1. Nb2AlC in R-3m: WC average DOS within approximately ±0.2 eV of the Fermi level 0.539 states/eV per atom, mean Fermi speed 4.142 10⁵ m/s
2. B7NP6 in I-4m2: PET-OMat-S (machine-learned potential) elastic modulus C11 387.8 GPa, elastic modulus C12 25.87 GPa, elastic modulus C13 73.59 GPa, elastic modulus C33 357.4 GPa, elastic modulus C44 -810.8 GPa
3. Sr9PN5 in Cm: HSE06 calculated density 4.228 g/cm3, average distance from each atom to its closest neighbor 2.588 Å, a 16.45 Å, b lattice parameter 4.122 Å, cell length c 10.45 Å, lattice parameter β (conventional cell) 99.32 degrees
4. IrHfSb in F-43m, with the lattice vectors of TiIrSb: HSE06 theoretical minimum direct band gap 2.697 eV
5. 1T-HfSe2, +3.6% [1-100]/[11-20] shear strain: vdW-DF3-opt1 strain energy 4.813 meV atom⁻¹, shear stress τ 1.733 GPa
6. TiLi2RbCsSe4 in P2: HSE06 cell volume per atom 30.2 Å³/atom
7. Cu3AuMg2 in R-3m: LDA cell volume per atom 14.5 Å³/atom
8. CO2 in Pnma: PET-OMAD-S+D3(BJ) (machine-learned potential) lowest ω_opt(Γ) (< 0 if imaginary) 30.18 1/cm